Simulation summary

r2SCAN gives K_Ca (site 1 of 3) in Ca5P8 (C2/m) (1-in-10 replacement) a substitution energy of 2.91 eV.
HISS predicts that the (010) surface of barytocalcite Ba0.5Ca0.5CO3 (7.8 Å slab) has an electron affinity of 1.13 eV.
PBEsol predicts that TaMo2RuGe8 (Pm) has a DOS near EF (about ±0.4 eV) of 0.278 states/eV per atom.
r2SCAN predicts that Np_Al^× in Al3Np (Pm-3m) (supercell size: 32 atoms, chemical potential limit: Al-rich) (remark: doubtful: it includes the strain energy of another functional's geometry) has a formation enthalpy of 2.57 eV.